Simulation summary

BaNiTeO6 (space group P312) by r2SCAN+U => shear modulus of elasticity 48 GPa, Young's modulus E 124 GPa
Li2ZnMnF6 (space group R3, No. 146) by r²SCAN => shear modulus of elasticity 34 GPa, Young's modulus E 89 GPa
LaAgZnAs2 (space group P3m1, No. 156) by r2SCAN+rVV10 => shear modulus of elasticity 14 GPa, Young's modulus E 39 GPa
Sc2CuS (space group Cmcm, No. 63) by r²SCAN => shear modulus of elasticity 51 GPa, Young's modulus E 130 GPa
LiGaMo2O8 (space group P-1, No. 2) by r²SCAN => shear modulus of elasticity 32 GPa, Young's modulus E 81 GPa
Mo6FeNi3N2 (space group P21, No. 4) by r²SCAN => shear modulus of elasticity 128 GPa, Young's modulus E 334 GPa
CuGaGeTe4 (space group I-4, No. 82) by r²SCAN => shear modulus of elasticity 23 GPa, Young's modulus E 56 GPa
Y4ZnS2 (space group Cmcm, No. 63) by r²SCAN => shear modulus of elasticity 38 GPa, Young's modulus E 96 GPa
Mg3Ga2S6 (space group R3, No. 146) by r2SCAN+rVV10 => shear modulus of elasticity 20 GPa, Young's modulus E 52 GPa
Cs2Hf3Se6 (space group C2/m) by r2SCAN+rVV10 => shear modulus of elasticity 25 GPa, Young's modulus E 62 GPa
Lu2AgHg (space group Fm-3m, No. 225) by PBEsol => shear modulus of elasticity 30 GPa, Young's modulus E 80 GPa
Hf5Sn4 (space group P63/mcm) by r2SCAN+rVV10 => shear modulus of elasticity 73 GPa, Young's modulus E 182 GPa